With r2SCAN, we obtain for Cd$_{4}$MgSTe$_{4}$ (No. 8) a Mg-site bond distance averaged over the first neighbor shell of 2.445 Å.